DFT results

compound, symmetry, functional, result
LaIrO4, P21/c, DFT (r2SCAN), net magnetic moment μ 0.00 μB/atom
Pd2Mg3Ca2, C2/m, DFT (r2SCAN), reflectivity for light of wavelength 450 nm 54 %; reflectivity for light of wavelength 550 nm 70 %; reflectivity for light of wavelength 633 nm 79 %; reflectivity for light of wavelength 650 nm 80 %
ScLa3S6, R-3, r²SCAN+rVV10, density of states effective mass for electrons 6.5 m_e; effective density of states in the conduction band at room temperature 4.1e+20 cm^-3; energy offset of the second conduction band from the first 0.00 eV; effective hole mass 3.3 m_e; effective hole mass for density of states calculations 9.7 m_e; effective density of states in the valence band at room temperature 7.6e+20 cm^-3
NiNTe, Immm, r²SCAN+rVV10, distance between nearest nitrogen atoms 1.10 Å; closest Ni–Te contact distance 2.47 Å
Al5Pt3Ca, Cmcm, DFT (r2SCAN), resistivity–mean free path product along the worst axis 36.8 ×10⁻¹⁶ Ω m²
ScFe2B2C, I4/mmm, DFT (r2SCAN), Vzz(Sc) 2.66 ×10²¹ V/m²; EFG asymmetry parameter η at the Sc site 0.00; abs(CQ) for Sc 14.2 MHz; highest zero-field quadrupole resonance frequency of the Sc nuclei 3.04 MHz; Vzz(Fe) 1.65 ×10²¹ V/m²; EFG asymmetry parameter η at the Fe site 0.00
Li2IrCl6, Pnnm, DFT (r2SCAN), closest Ir–Cl contact distance 2.32 Å; closest Li–Cl contact distance 2.50 Å
Ir2Y5, C2/c, DFT (r2SCAN), stiffness coefficient c46 -6.3 GPa
RuLa3Ca2, Immm, DFT (r2SCAN), closest La–Ru contact distance 2.81 Å; distance between nearest calcium atoms 3.99 Å
IrRuTi2, Fm-3m, DFT (r2SCAN), reflectivity for light of wavelength 450 nm 56 %; reflectivity for light of wavelength 550 nm 53 %; reflectivity for light of wavelength 633 nm 54 %; reflectivity for light of wavelength 650 nm 53 %
Ba2SrAs4, Fdd2, r²SCAN+rVV10 shifted to the HSE06 gap, refractive index extrapolated to infinite wavelength 3.04; high-frequency dielectric constant 9.22; refractive index at a wavelength of 589 nm 3.75; zero-frequency electronic birefringence Δn(0) 0.329; birefringence Δn at 589 nm 1.350; absorption threshold for vertical transitions at α = 1 μm⁻¹ 1.43 eV
PtBi3O7, C222_1, DFT (r2SCAN), electron occupation of the 2p subshell per oxygen atom 4.9; barycentre of the filled part of the O 2p band referenced to the Fermi energy -3.67 eV